First-principles data

formula  symmetry  case  method  remark  result
tetragonal Ni₅Rh₄  I4/mmm  -  SevenNet-0 (machine-learned potential)  without LO-TO splitting  highest zone-center phonon frequency 267 cm⁻¹
orthorhombic KCNSe  Pbcm  (010) surface, 16.7 Å thin film  DFT (PBEsol)  -  calculated band gap 3.61 eV
trigonal BiPtBaO₆  P312  -  MS1  -  density of states within about 0.4 eV of the Fermi level 0.620 states/eV per atom
tetragonal Sr₂As  I4/mmm  -  r2SCAN+D3(BJ)-ATM  -  calculated gap between filled and empty levels 0.000 eV
monoclinic Ga₃AlS₄I₄  Cm  -  r2SCAN+D3(BJ)  doubtful  mean electron effective mass 0.41 electron masses
monoclinic Mo₂TiS₅Se  Cm  atomically thin sheet, 2-layer-thick film  r2SCAN+D3(BJ)  -  cleavage energy 0.49 J/m²
BaRh2SnAs  I4mm  Zn substituting for As, 1 in 5  HSE06 hybrid DFT  -  density of states within about 0.4 eV of the Fermi level 0.294 states/eV per atom
monoclinic Li₃NaO₄  Cm  -  r2SCAN meta-GGA  -  density 2.222 g/cm³; mean distance to the nearest neighbour 1.751 Å; lattice constant a 7.876 Å; lattice constant b 3.623 Å; lattice constant c 5.965 Å; β of the conventional cell 108.8 °
rhombohedral InTeS₂  R3̄m  (112̄0) surface, 3.8 Å thin film  SevenNet-l3i5 (machine-learned potential)  -  surface energy 0.11 J/m²
tetragonal Sn₃FeCa  I4mm  (100) surface, 4.7 Å thin film  SCAN+rVV10  -  density of states within about 0.2 eV of the Fermi level 0.645 states/eV per atom; spin polarisation near the Fermi level 0.37 %; largest spin moment on one atom 2.607 μB
orthorhombic SnZrAg₆Se₈  Amm2  -  r2SCAN meta-GGA  -  formation energy -0.37 eV per atom
tetragonal Ru₄TaTi₃  P4/mmm  neutral vacancy on the tantalum sublattice, 32 atoms per supercell  DFT (PBEsol)  -  density of states within about 0.4 eV of the Fermi level 0.303 states/eV per atom
rhombohedral Ni₃C  -  substitutional fluorine impurity at the carbon site, 1-in-8 replacement  DFT (PBEsol)  doubtful: the average over energy may be far from the value at the Fermi level itself, and can even change the other way  density of states within about 0.4 eV of the Fermi level 0.716 states/eV per atom
rhombohedral Ga₂NiBa  R3̄m  (112̄0) surface, 10.4 Å thin film  WC  doubtful: it includes the strain energy of another functional's geometry  surface energy 0.92 J/m²
orthorhombic Al₂RhRu₃Ti₂  Pmm2  substitutional tungsten impurity at the ruthenium site (next to 2 Al, 2 Rh, 4 Ru and 6 Ti), 1-in-12 replacement  r2SCAN+rVV10  doubtful: it includes the strain energy of another functional's geometry  substitution energy 2.63 eV
RhCr3S6  R-3  Sn substituting for Cr (site 2 of 2), 1 in 9  DFT (PBEsol)  -  lattice constant a 5.848 Å; lattice constant c 16.80 Å; mean distance from the doped site to its 6 nearest neighbours 2.542 Å; change in volume per atom 4.131 %
orthorhombic Fe₆Mn₃SiGe₂  Immm  -  r2SCAN meta-GGA  -  net magnetic moment 1.36 μB per atom
Ni₄Pt₂Co  -  film, in (100) orientation,, film thickness ~8 Å, plane indexed on the ordered lattice, Au replacing the outermost Pt atoms  DFT (PBEsol)  -  work function 5.10 eV
Ni6ZnGa8  R-3  (10-11) surface, 11.1 Å film  DFT (PBEsol)  -  work function 4.60 eV
Mn2Sn3O8  C2/m  -  HISS  -  calculated widest gap near the Fermi level 2.944 eV; calculated gap between filled and empty levels 2.944 eV; largest spin moment on one atom 4.366 μB
Mg3Zr2  R-3m  Hf substituting for Zr, 1 in 14  HSE06 hybrid DFT  -  substitution energy -0.01 eV
hexagonal Zn₃Cu₂Ca  P6/mmm  substitutional tantalum impurity at the calcium site, 1-in-6 replacement  optB88-vdW  -  density of states within about 0.4 eV of the Fermi level 0.427 states/eV per atom
tetragonal Al₄Pd₅Ta  P4/mmm  (110) surface, 4.2 Å thin film  optPBE-vdW  doubtful  density of states within about 0.2 eV of the Fermi level 0.474 states/eV per atom
Zn2AlNO2  Cmc21  (100) surface, 9.5 Å film  N12-SX  -  calculated band gap 3.64 eV